Relaxed structures from a DFT study of interstitial W at the perfect 60° dislocation in Si (Fd-3m)

They can include metastable forms and reference structures, such as a clean host or a free molecule. Learned potentials proposed many of the starting structures, and made any amorphous part.

The defect in the dipole's cell (Si576W), relaxed in r2SCAN:
577
Lattice="18.2425 -18.9558 -1.0481 21.6862 18.9558 0.6063 0 0 15.3992" pbc="T T T"
Si 23.823 -0.401 -0.187
Si 25.959 0.449 -0.195
Si 17.63 -2.762 -0.062
Si 19.821 -16.201 0.009
Si 22.107 -15.403 0.022
Si 20.05 -6.722 0.05
Si 22.262 -5.925 0.048
Si 15.48 -3.598 0.007
Si 22.112 -3.559 -0.038
Si 24.321 -2.738 -0.026
Si 15.48 -15.432 0.065
Si 15.635 -13.081 0.134
Si 22.273 -13.034 0.071
Si 17.841 -12.25 0.088
Si 24.547 -12.271 0.112
Si 17.89 -9.891 0.106
Si 24.593 -9.876 0.109
Si 20.102 -9.086 0.081
Si 13.499 -6.833 0.145
Si 26.835 -6.644 0.115
Si 15.64 -5.951 0.087
Si 29.096 -3.289 0.134
Si 11.301 -3.18 0.143
Si 13.54 -9.151 0.174
Si 26.848 -9.072 0.164
Si 29.08 -5.739 0.198
Si 11.34 -9.881 0.342
Si 31.541 -2.63 0.348
Si 10.893 -0.932 0.331
Si 32.229 -0.321 0.444
Si 9.128 -6.143 0.481
Si 38.794 -0.424 0.511
Si 34.504 0.399 0.514
Si 6.913 -6.784 0.603
Si 9.146 -3.857 0.587
Si 34.947 2.734 0.727
Si 4.992 -2.747 0.755
Si 30.793 3.843 0.893
Si 33.024 6.769 0.878
Si 5.436 -0.412 0.969
Si 7.711 0.308 1.039
Si 1.145 0.412 0.973
Si 30.809 6.128 0.999
Si 29.044 0.918 1.148
Si 8.401 2.617 1.134
Si 28.596 9.867 1.14
Si 28.638 3.166 1.337
Si 10.842 3.288 1.343
Si 10.84 5.743 1.297
Si 26.436 6.82 1.336
Si 13.085 9.064 1.317
Si 26.397 9.138 1.307
Si 24.302 13.068 1.349
Si 17.675 5.912 1.432
Si 24.294 5.94 1.393
Si 13.092 6.635 1.36
Si 19.887 6.71 1.43
Si 19.835 9.073 1.4
Si 15.342 9.862 1.374
Si 22.045 9.88 1.375
Si 22.095 12.239 1.395
Si 15.391 12.256 1.377
Si 17.666 13.021 1.414
Si 24.459 15.419 1.418
Si 15.622 2.724 1.496
Si 22.309 2.749 1.538
Si 17.829 3.547 1.514
Si 24.456 3.588 1.472
Si 17.836 15.389 1.464
Si 20.121 16.188 1.476
Si 13.977 -0.459 1.675
Si 20.54 -0.413 1.725
Si 16.115 0.387 1.663
Si 22.716 0.406 1.729
Si 27.179 -0.284 1.754
Si 18.756 -15.399 1.945
Si 18.76 -3.568 1.879
Si 25.546 -3.493 1.935
Si 14.379 -2.809 1.927
Si 20.945 -2.761 1.866
Si 16.519 -16.237 1.969
Si 18.928 -13.039 2.002
Si 21.167 -12.238 1.997
Si 21.219 -9.87 2.006
Si 16.796 -9.098 2.037
Si 23.457 -9.079 2.024
Si 16.738 -6.745 2.012
Si 23.417 -6.699 1.987
Si 18.922 -5.929 1.967
Si 25.649 -5.879 2.02
Si 12.366 -3.908 2.047
Si 27.783 -2.595 2
Si 14.575 -12.262 2.067
Si 14.612 -9.925 2.095
Si 27.97 -9.917 2.112
Si 30.226 -6.613 2.138
Si 12.435 -6.19 2.123
Si 32.517 -5.875 2.247
Si 10.236 -9.163 2.305
Si 32.639 -3.489 2.283
Si 34.988 -2.76 2.348
Si 31.167 0.713 2.266
Si 10.23 -6.863 2.367
Si 35.5 -0.429 2.436
Si 8.127 -2.953 2.547
Si 37.77 0.382 2.455
Si 5.865 -5.964 2.552
Si 5.94 -3.637 2.648
Si 33.954 3.614 2.669
Si 10.848 -0.899 2.776
Si 31.75 2.938 2.76
Si 34.055 5.945 2.774
Si 2.189 -0.398 2.898
Si 4.478 0.405 2.937
Si 8.569 -0.671 2.959
Si 4.952 2.742 2.994
Si 29.715 6.828 2.975
Si 29.697 9.131 3.036
Si 7.299 3.464 3.061
Si 7.419 5.856 3.094
Si 27.549 6.051 3.241
Si 9.707 6.601 3.198
Si 11.957 9.907 3.223
Si 25.307 9.937 3.226
Si 12.15 2.623 3.323
Si 14.285 5.878 3.306
Si 16.519 6.692 3.345
Si 23.187 6.733 3.315
Si 16.48 9.072 3.31
Si 23.134 9.086 3.293
Si 18.719 9.859 3.326
Si 18.773 12.227 3.336
Si 25.344 12.262 3.259
Si 21.014 13.03 3.331
Si 25.554 2.803 3.414
Si 14.396 3.494 3.384
Si 21.173 3.559 3.443
Si 27.643 3.726 3.369
Si 21.005 5.918 3.361
Si 21.193 15.39 3.389
Si 23.436 16.22 3.371
Si 12.691 0.304 3.503
Si 18.992 2.748 3.46
Si 17.223 -0.425 3.63
Si 19.385 0.401 3.621
Si 23.925 -0.387 3.676
Si 26.089 0.496 3.683
Si 22.112 -3.553 3.814
Si 17.638 -2.768 3.795
Si 24.326 -2.734 3.829
Si 19.821 -16.197 3.859
Si 15.464 -15.431 3.901
Si 22.104 -15.395 3.871
Si 22.271 -13.029 3.92
Si 17.839 -12.252 3.936
Si 20.102 -9.085 3.93
Si 20.049 -6.719 3.897
Si 15.642 -5.958 3.942
Si 22.261 -5.92 3.898
Si 15.492 -3.603 3.852
Si 11.224 -2.999 3.857
Si 15.629 -13.077 3.972
Si 24.544 -12.266 3.96
Si 17.889 -9.891 3.955
Si 24.591 -9.873 3.958
Si 26.846 -9.071 4.019
Si 13.513 -6.873 4.05
Si 26.829 -6.645 3.974
Si 29.073 -5.743 4.022
Si 29.078 -3.294 3.992
Si 13.543 -9.183 4.054
Si 11.337 -9.905 4.197
Si 31.506 -2.635 4.192
Si 32.059 -0.299 4.208
Si 9.137 -6.097 4.319
Si 34.403 0.411 4.325
Si 6.923 -6.757 4.445
Si 9.138 -3.799 4.411
Si 38.806 -0.43 4.366
Si 5.017 -2.748 4.621
Si 34.922 2.736 4.561
Si 33.013 6.742 4.736
Si 1.134 0.418 4.817
Si 30.8 3.783 4.77
Si 5.536 -0.423 4.859
Si 30.799 6.082 4.862
Si 7.881 0.288 4.976
Si 8.433 2.624 4.994
Si 28.6 9.891 4.984
Si 26.424 6.859 5.131
Si 26.394 9.17 5.128
Si 10.857 3.298 5.201
Si 10.845 5.75 5.152
Si 24.292 5.952 5.235
Si 13.096 6.636 5.212
Si 13.086 9.062 5.167
Si 15.342 9.861 5.228
Si 22.046 9.879 5.227
Si 22.096 12.239 5.248
Si 15.392 12.254 5.225
Si 24.308 13.064 5.21
Si 15.612 2.724 5.342
Si 28.714 2.983 5.322
Si 24.44 3.601 5.32
Si 17.672 5.908 5.284
Si 19.885 6.706 5.283
Si 19.834 9.071 5.253
Si 17.666 13.017 5.264
Si 17.839 15.383 5.311
Si 24.475 15.418 5.281
Si 20.12 16.185 5.322
Si 22.298 2.756 5.38
Si 17.826 3.541 5.365
Si 13.846 -0.505 5.497
Si 16.011 0.375 5.497
Si 22.712 0.412 5.543
Si 20.55 -0.413 5.555
Si 18.765 -3.571 5.734
Si 20.948 -2.759 5.719
Si 27.242 -0.315 5.674
Si 16.505 -16.232 5.811
Si 18.749 -15.402 5.794
Si 21.165 -12.241 5.848
Si 23.416 -6.702 5.836
Si 18.931 -5.93 5.819
Si 12.295 -3.739 5.81
Si 25.545 -3.501 5.781
Si 14.382 -2.813 5.764
Si 18.924 -13.041 5.852
Si 14.592 -12.276 5.923
Si 21.219 -9.872 5.857
Si 16.8 -9.096 5.887
Si 23.458 -9.083 5.876
Si 16.747 -6.742 5.863
Si 30.245 -6.622 5.942
Si 12.388 -6.064 5.939
Si 25.643 -5.874 5.878
Si 27.786 -2.632 5.881
Si 14.628 -9.951 5.955
Si 27.965 -9.913 5.968
Si 10.24 -9.146 6.145
Si 32.529 -5.86 6.096
Si 32.65 -3.47 6.122
Si 10.222 -6.843 6.206
Si 34.995 -2.752 6.188
Si 35.463 -0.415 6.247
Si 31.368 0.652 6.227
Si 37.751 0.387 6.285
Si 5.882 -5.958 6.407
Si 8.188 -2.952 6.42
Si 29.088 0.882 6.404
Si 5.984 -3.628 6.512
Si 33.997 3.622 6.534
Si 31.809 2.935 6.635
Si 34.071 5.948 6.63
Si 2.169 -0.394 6.728
Si 4.439 0.416 6.747
Si 4.951 2.747 6.836
Si 29.707 6.848 6.815
Si 8.77 -0.728 6.916
Si 7.299 3.478 6.901
Si 7.417 5.864 6.939
Si 29.701 9.148 6.876
Si 9.705 6.606 7.048
Si 27.572 3.893 7.132
Si 27.501 6.175 7.058
Si 23.14 9.087 7.145
Si 11.957 9.896 7.077
Si 25.325 9.912 7.086
Si 25.362 12.249 7.115
Si 12.152 2.59 7.18
Si 25.549 2.814 7.244
Si 14.393 3.482 7.237
Si 14.282 5.868 7.159
Si 21.013 5.915 7.213
Si 16.515 6.687 7.196
Si 23.196 6.735 7.168
Si 16.477 9.067 7.161
Si 18.716 9.857 7.176
Si 18.767 12.225 7.188
Si 21.007 13.026 7.181
Si 21.184 15.386 7.237
Si 23.42 16.224 7.213
Si 18.996 2.747 7.31
Si 21.18 3.555 7.298
Si 17.222 -0.42 7.445
Si 12.754 0.277 7.425
Si 23.817 -0.404 7.506
Si 19.398 0.4 7.452
Si 25.941 0.47 7.481
Si 17.631 -2.762 7.639
Si 19.82 -16.202 7.708
Si 22.106 -15.404 7.721
Si 22.261 -5.921 7.747
Si 15.481 -3.598 7.707
Si 22.116 -3.557 7.665
Si 24.327 -2.743 7.666
Si 15.482 -15.43 7.765
Si 15.636 -13.08 7.834
Si 22.271 -13.037 7.771
Si 24.545 -12.275 7.812
Si 17.841 -12.25 7.788
Si 17.89 -9.891 7.806
Si 24.593 -9.881 7.811
Si 20.101 -9.087 7.781
Si 13.5 -6.834 7.845
Si 20.05 -6.723 7.751
Si 26.824 -6.664 7.807
Si 15.641 -5.951 7.787
Si 29.137 -5.771 7.825
Si 29.166 -3.259 7.838
Si 11.301 -3.18 7.842
Si 13.539 -9.152 7.874
Si 26.848 -9.079 7.887
Si 11.339 -9.883 8.041
Si 10.893 -0.932 8.031
Si 31.57 -2.634 8.058
Si 32.236 -0.32 8.149
Si 9.128 -6.143 8.181
Si 38.795 -0.425 8.21
Si 34.507 0.404 8.215
Si 6.913 -6.783 8.303
Si 9.146 -3.857 8.287
Si 34.949 2.737 8.428
Si 4.992 -2.747 8.454
Si 30.788 3.837 8.595
Si 33.022 6.767 8.578
Si 5.435 -0.412 8.668
Si 7.71 0.308 8.738
Si 1.145 0.411 8.672
Si 30.806 6.124 8.7
Si 29.041 0.907 8.846
Si 8.4 2.616 8.832
Si 28.596 9.867 8.84
Si 28.631 3.157 9.038
Si 10.842 3.285 9.04
Si 10.841 5.737 8.994
Si 26.436 6.819 9.035
Si 13.085 9.056 9.021
Si 26.397 9.137 9.007
Si 24.301 13.068 9.048
Si 17.675 5.912 9.133
Si 24.293 5.941 9.093
Si 13.093 6.63 9.06
Si 19.887 6.709 9.13
Si 19.835 9.073 9.1
Si 15.339 9.862 9.077
Si 22.046 9.879 9.075
Si 22.095 12.238 9.095
Si 15.385 12.257 9.081
Si 17.662 13.02 9.115
Si 24.458 15.419 9.117
Si 15.622 2.724 9.195
Si 22.309 2.746 9.239
Si 17.83 3.546 9.214
Si 24.454 3.589 9.172
Si 17.838 15.388 9.159
Si 20.121 16.188 9.173
Si 13.977 -0.459 9.374
Si 20.54 -0.413 9.424
Si 27.138 -0.244 9.441
Si 16.115 0.387 9.362
Si 22.718 0.403 9.428
Si 18.755 -15.402 9.645
Si 18.763 -3.567 9.58
Si 25.532 -3.508 9.615
Si 14.379 -2.809 9.626
Si 20.949 -2.76 9.567
Si 16.519 -16.238 9.668
Si 18.925 -13.042 9.702
Si 21.163 -12.245 9.697
Si 21.213 -9.879 9.706
Si 16.795 -9.098 9.736
Si 23.453 -9.102 9.727
Si 16.739 -6.745 9.712
Si 23.389 -6.724 9.696
Si 18.923 -5.928 9.667
Si 25.596 -5.889 9.708
Si 12.366 -3.908 9.746
Si 27.872 -2.499 9.709
Si 14.574 -12.263 9.767
Si 14.611 -9.926 9.795
Si 27.975 -9.949 9.807
Si 30.242 -6.651 9.833
Si 12.435 -6.19 9.822
W 27.963 -4.972 9.76
Si 10.236 -9.163 10.005
Si 32.512 -5.87 9.952
Si 32.667 -3.495 9.979
Si 35.002 -2.76 10.046
Si 31.16 0.702 9.968
Si 10.23 -6.863 10.066
Si 35.504 -0.427 10.136
Si 8.126 -2.952 10.246
Si 37.771 0.381 10.154
Si 5.864 -5.963 10.251
Si 5.939 -3.637 10.348
Si 33.951 3.612 10.369
Si 10.847 -0.899 10.476
Si 31.746 2.929 10.461
Si 34.053 5.942 10.474
Si 2.189 -0.399 10.597
Si 4.477 0.403 10.636
Si 8.569 -0.671 10.659
Si 4.951 2.74 10.694
Si 29.714 6.828 10.675
Si 29.697 9.131 10.736
Si 7.298 3.46 10.76
Si 7.416 5.849 10.793
Si 27.548 6.05 10.941
Si 9.708 6.582 10.897
Si 11.95 9.887 10.926
Si 25.307 9.937 10.926
Si 12.15 2.622 11.022
Si 14.285 5.875 11.007
Si 16.519 6.691 11.045
Si 23.188 6.731 11.018
Si 16.481 9.071 11.009
Si 23.135 9.085 10.994
Si 18.719 9.859 11.025
Si 18.773 12.228 11.036
Si 25.344 12.262 10.959
Si 21.013 13.029 11.031
Si 25.553 2.805 11.115
Si 14.396 3.492 11.084
Si 21.175 3.557 11.144
Si 27.643 3.724 11.07
Si 21.006 5.916 11.061
Si 21.192 15.39 11.088
Si 23.435 16.22 11.071
Si 12.691 0.303 11.202
Si 18.992 2.747 11.16
Si 17.223 -0.424 11.329
Si 19.386 0.4 11.321
Si 23.923 -0.398 11.379
Si 26.079 0.497 11.397
Si 22.124 -3.55 11.512
Si 17.639 -2.767 11.494
Si 24.349 -2.747 11.527
Si 19.82 -16.199 11.559
Si 15.464 -15.431 11.6
Si 22.102 -15.399 11.571
Si 22.268 -13.034 11.62
Si 17.839 -12.252 11.635
Si 20.101 -9.086 11.63
Si 20.046 -6.72 11.599
Si 15.641 -5.957 11.641
Si 22.258 -5.918 11.608
Si 15.492 -3.602 11.551
Si 29.135 -3.24 11.645
Si 11.223 -2.999 11.556
Si 15.629 -13.077 11.672
Si 24.542 -12.277 11.661
Si 17.888 -9.891 11.655
Si 24.591 -9.888 11.657
Si 26.848 -9.101 11.696
Si 13.513 -6.873 11.749
Si 26.831 -6.697 11.67
Si 13.543 -9.183 11.753
Si 29.101 -5.809 11.773
Si 11.337 -9.905 11.897
Si 31.538 -2.655 11.881
Si 32.063 -0.309 11.904
Si 9.137 -6.097 12.018
Si 34.404 0.41 12.024
Si 6.923 -6.756 12.145
Si 9.137 -3.799 12.111
Si 38.806 -0.43 12.066
Si 5.016 -2.749 12.321
Si 34.922 2.735 12.26
Si 33.013 6.742 12.436
Si 1.133 0.417 12.517
Si 30.8 3.784 12.468
Si 5.536 -0.424 12.558
Si 30.799 6.082 12.561
Si 7.88 0.287 12.676
Si 8.432 2.622 12.694
Si 28.599 9.891 12.684
Si 26.424 6.859 12.831
Si 26.393 9.17 12.827
Si 10.857 3.293 12.901
Si 10.847 5.742 12.853
Si 24.294 5.947 12.938
Si 13.097 6.632 12.914
Si 13.086 9.056 12.866
Si 15.341 9.86 12.925
Si 22.047 9.879 12.927
Si 22.097 12.239 12.947
Si 15.391 12.253 12.923
Si 24.308 13.064 12.91
Si 15.611 2.724 13.043
Si 28.715 2.985 13.023
Si 24.445 3.593 13.028
Si 17.672 5.908 12.984
Si 19.885 6.706 12.983
Si 19.835 9.072 12.952
Si 17.666 13.016 12.963
Si 17.841 15.381 13.014
Si 24.474 15.418 12.981
Si 20.121 16.184 13.024
Si 22.301 2.752 13.081
Si 17.826 3.54 13.064
Si 13.845 -0.504 13.197
Si 16.011 0.376 13.197
Si 22.713 0.407 13.246
Si 20.55 -0.415 13.256
Si 18.766 -3.572 13.432
Si 20.95 -2.761 13.415
Si 27.246 -0.321 13.38
Si 16.505 -16.232 13.51
Si 18.748 -15.402 13.493
Si 21.164 -12.241 13.548
Si 23.421 -6.704 13.537
Si 18.928 -5.93 13.52
Si 12.294 -3.739 13.509
Si 25.556 -3.504 13.485
Si 14.381 -2.812 13.463
Si 27.801 -2.64 13.532
Si 18.924 -13.042 13.552
Si 14.592 -12.276 13.622
Si 21.218 -9.872 13.556
Si 16.8 -9.096 13.587
Si 23.459 -9.085 13.572
Si 16.745 -6.742 13.563
Si 12.387 -6.064 13.638
Si 25.655 -5.881 13.56
Si 14.628 -9.951 13.655
Si 27.968 -9.919 13.655
Si 30.238 -6.61 13.722
Si 10.24 -9.145 13.845
Si 32.53 -5.862 13.792
Si 32.653 -3.475 13.826
Si 10.221 -6.843 13.905
Si 34.995 -2.754 13.891
Si 35.463 -0.417 13.946
Si 31.369 0.652 13.92
Si 37.751 0.386 13.985
Si 5.882 -5.958 14.107
Si 8.188 -2.952 14.12
Si 29.09 0.884 14.102
Si 5.984 -3.629 14.212
Si 33.998 3.622 14.233
Si 31.811 2.935 14.332
Si 34.071 5.949 14.329
Si 2.169 -0.394 14.428
Si 4.439 0.415 14.447
Si 4.951 2.746 14.536
Si 29.707 6.849 14.514
Si 8.77 -0.728 14.616
Si 7.299 3.476 14.602
Si 7.418 5.861 14.64
Si 29.7 9.149 14.576
Si 9.707 6.602 14.746
Si 27.572 3.894 14.833
Si 27.501 6.176 14.757
Si 23.14 9.087 14.844
Si 11.956 9.903 14.767
Si 25.325 9.912 14.785
Si 25.362 12.249 14.814
Si 12.152 2.591 14.882
Si 14.392 3.482 14.939
Si 14.282 5.867 14.86
Si 21.014 5.915 14.912
Si 16.515 6.687 14.895
Si 23.197 6.734 14.868
Si 16.477 9.067 14.858
Si 18.716 9.857 14.875
Si 18.769 12.225 14.886
Si 21.009 13.027 14.881
Si 21.184 15.387 14.938
Si 23.42 16.224 14.914
Si 18.996 2.747 15.01
Si 25.558 2.799 14.952
Si 21.18 3.555 14.997
Si 17.221 -0.42 15.145
Si 12.754 0.277 15.126
Si 19.397 0.399 15.152
